DFT-PBEsol predicts that Al<sub>8</sub>C<sub>4</sub>S<sub>3</sub>O [#160] ((0001) biaxial strain, ε<sub>∥</sub> = +1.5%, ε<sub>⊥</sub> = 0) has an energy difference ΔE with respect to the unstrained lattice of 6.064 meV per atom and a ⟨σ<sub>∥</sub>⟩ (tension positive) of 4.431 GPa.
HSE06@PBE predicts that Ga<sub>6</sub>AlP<sub>2</sub>As<sub>5</sub> [#8] (remark: doubtful: the k-mesh, or the interpolation on it, may be too coarse) has a theoretical energy gap of 1.48 eV.